Calculated properties

Formula  Symmetry  System  Theory  Remark  Result
ZrV5Sn2  P-4m2  -  HSE06 hybrid DFT  doubtful: it includes the strain energy of another functional's geometry  heat of formation -0.09 eV/atom
Hg5S4Se  I4/mmm, No. 139  -  PET-OMAD-S (machine-learned potential)  -  bulk modulus 75 GPa
BaAgBiSe3  P21/m  -  DFT-LDA  doubtful  mh* (harmonic average over directions) 1.295 m0
Ba4AsP  P4/mmm, No. 123  -  DFT (PBEsol)  -  average volume per atom 37.0 Å3/atom
CoAgTe4  P2/m  at 1.5 GPa  HISS  without LO-TO splitting  ω_max(Γ) 268 1/cm
MgAgAs-type TiPtGe  -  -0.8% biaxial strain in the (001) plane  r2SCAN meta-GGA  -  lowest Γ-point phonon frequency excluding acoustic modes (imaginary reported as negative) 197.4 1/cm
BaPdZn2  R-3m, No. 166  +2.4% biaxial strain in the (0001) plane  OFR2  -  average volume per atom 24.2 Å3/atom
ScPdCu3Ni  R3m, No. 160  -  PET-OMat-S (machine-learned potential)  -  bulk modulus 141 GPa
AsNS2F6  C2/m, No. 12  at 0.5 GPa  TASK  -  calculated minimum direct band gap 3.015 eV
BaCuGe3  I4mm  -  MACE-MPA-0 (machine-learned potential)  -  polycrystalline shear modulus in the Voigt-Reuss-Hill approximation 23.62 GPa; polycrystalline Young's modulus (Hill) 62.09 GPa; second-order elastic constant C11 83.60 GPa; second-order elastic constant C12 46.96 GPa; second-order elastic constant C13 38.71 GPa; second-order elastic constant C33 85.45 GPa
Cs3AuSeS  R3c  -  PET-OMAD-S (machine-learned potential)  -  second-order elastic constant C44 5.30 GPa; Poisson's ratio (Hill) 0.352; longitudinal sound velocity vl (polycrystalline) 2.194 km s⁻¹; isotropic aggregate VS 1.049 km s⁻¹; θD from elastic constants 102.1 K
MgLa3N  Pm-3m, No. 221  on the lattice of MgY3N  HSE06 hybrid DFT  -  DOS within ~0.2 eV of EF 0.666 states/eV per atom